Computed values

Crystal	Space group	Case	Functional	Remark	Result
a 3-atom Co cluster on bare InP(110)	-	lowest form found, including any reaction with the surface	rev-vdW-DF2	the same calculation in r2SCAN+rVV10 missed its lab check; an atom lies within the surface; may include a change of the surface itself; it reacts with the surface, and a lower structure may well be missing	binding energy per atom against isolated adatoms (positive if bound) 0.47 eV
lone Pd adatom on the H-terminated 4H-SiC(0001) surface, one H per top-layer Si	-	-	rev-vdW-DF2	the same calculation in r2SCAN+rVV10 missed its lab check on barriers	hopping diffusion barrier in the easiest direction 0.193 eV
Al2O3 on (0001)-oriented Al0.25Ga0.75N	-	O atom (bonded to 3 Al at 1.74 to 1.85 Å; 2.9 Å from the defect's centre; 1.3 Å into the amorphous Al2O3 from the interface at the N face (000-1) of Al0.25Ga0.75N) at an N dangling bond (backed by two Ga and one Al) with S in place of the N (charge 0; 0.6 Å into the Al0.25Ga0.75N from the interface at the N face (000-1) of Al0.25Ga0.75N) in a stack	PBEsol ΔSCF on HSE06 geometries	atoms' shifts narrowly missed their lab check; one small model of the interface; the glass has partly ordered	core-level O 1s binding-energy shift (relative to the mean line inside the amorphous Al2O3 without the defect) 0.36 eV; initial-state part of the O 1s shift (relative to the mean line inside the amorphous Al2O3 without the defect) 0.41 eV; final-state (screening) part of the O 1s shift (relative to the mean line inside the amorphous Al2O3 without the defect) -0.05 eV
HfZrO4	Pc	N on O's site next to Ti on Hf's site, polar orthorhombic phase, Hf and Zr in alternate (001) planes, charge 0, spin 1/2, on the O site with 2 Hf and 1 Zr at a mean 2.11 Å, about C1 symmetry, nucleus: Ti with 1 N at 1.94 Å and 6 O at 2.02 to 2.32 Å, part of the defect, 1.94 Å from the atom with the most spin	DD-PBE0 on HSE06 geometries	transition-metal guests' couplings missed their lab check; this charge is never the stable one	isotropic ⁴⁷Ti hyperfine coupling a 4.38 MHz; axial ⁴⁷Ti hyperfine coupling b (A∥ = a + 2b) -0.38 MHz
bare Ta(110)	-	band of the C-H stretch of CH bonded to two C and Ru (5 modes per cell) at the reacting site after the step RuCp2 → Ru(C5H5)* + C5H5*, 1.2 nm² cell	r²SCAN+rVV10	not checked against measurements; the product may have lower forms	infrared intensity (per cell, field normal to the surface) 2.2 km/mol
β-Ga2O3	C2/m	Cl on O's site next to Fe on Ga's site, charge +1, spin 5/2, on the O site with 3 Ga at a mean 1.91 Å and the Ga site with 6 O at a mean 2.00 Å, about C1 symmetry, nucleus: Fe with 5 O at 1.93 to 2.13 Å and 1 Cl at 2.40 Å, part of the defect and with the most spin	HSE06	transition-metal guests' couplings missed their lab check; the orbital term is left out, and may be large	isotropic ⁵⁷Fe hyperfine coupling a -20.4 MHz; axial ⁵⁷Fe hyperfine coupling b (A∥ = a + 2b) -0.08 MHz
α-cristobalite SiO2(101) with a single-silanol density of 4.9 nm⁻²	-	band of the antisymmetric C-H stretch of CH3 bonded to Si (6 modes per cell) at the reacting site before the step O-SiMe3* + WF6 → O-WF5* + SiMe3F (earlier: SiMe3(NMe2) binds at O-H and loses NMe2 as HNMe2), simulation cell of 1.6 nm²	r²SCAN+rVV10	such values missed their lab check in r2SCAN+rVV10	harmonic wavenumber of the band's lowest mode 3089 cm-1; harmonic wavenumber of the band's highest mode 3098 cm-1; harmonic wavenumber (as seen by a field normal to the surface) 3097 cm-1; harmonic wavenumber (as seen by a field parallel to the surface) 3091 cm-1
amorphous HfO2 with 6.7 OH per nm²	-	Cl atom (in Cl5W; bonded to W, and to Hf of the surface) of reacted WCl6 (split into Cl5W (on Hf and O) and Cl (on Hf)), coverage 0.84 per nm²	r²SCAN ΔSCF on r²SCAN+rVV10 geometries	its lab check passed, but had no case like this; one small patch, and a learned potential made the glass; other products may be lower	core-level Cl 2p3/2 binding energy (from the vacuum level of the adsorbate-free surface, calibrated to one measured line) 203.85 eV